Simulation summary

- freestanding (101)-oriented Hf0.5Zr0.5O2 thin film 4 cation layers thick, cut from the ferroelectric orthorhombic Pca2_1 phase, 3 H2O adsorbed per side and 1 H⁺ moved to the negative side from the positive side for every 37 Å², alternately stacked Hf and Zr planes, polar direction parallel to c: one-shot HSE06 on r²SCAN+rVV10 orbitals and geometries (remark: not checked against measurements) surface energy (mean of both faces, relative to the crystal and free H2O at 0 K) -0.04 J/m², energy relative to the bulk monoclinic (P21/c) phase and free H2O at 0 K 45.6 meV per cation, energy of the crystal that it was cut from relative to the bulk monoclinic (P21/c) phase 66.1 meV per cation, energy change from the bare film (per cell, taking up H2O, negative if favorable) -7.957 eV
- a free-standing (110) film of 8 cation layers cut from monoclinic (P21/c) HfO2, with 1 HCl taken up on each face per 38 Å² cell: r²SCAN+rVV10 (remark: not checked against measurements) surface energy (mean of both faces, relative to the crystal and free HCl at 0 K) 0.81 J/m², energy relative to the bulk monoclinic (P21/c) phase and free HCl at 0 K 237.9 meV per cation, energy change from the bare film (per HCl taken up, negative if favorable) -2.589 eV